Simulation summary

## CaNiSb in Pnma, no. 62, antimony-121 Mössbauer spectra
r2SCAN results
δ$_{IS}$ (Sb, rel. to InSb): 1.84 mm/s
Sb quadrupole interaction eQV_zz: -3.30 mm/s
EFG V$_{zz}$ (Sb): 7.53 ×10²¹ V/m²
quadrupole asymmetry parameter for antimony: 0.20

## K$_3$ErSb$_2$O$_6$ in P-3m1, no. 164, antimony-121 Mössbauer spectra
r2SCAN results
δ$_{IS}$ (Sb, rel. to InSb): 0.66 mm/s
Sb quadrupole interaction eQV_zz: 13.92 mm/s
EFG V$_{zz}$ (Sb): -31.7 ×10²¹ V/m²
quadrupole asymmetry parameter for antimony: 0.00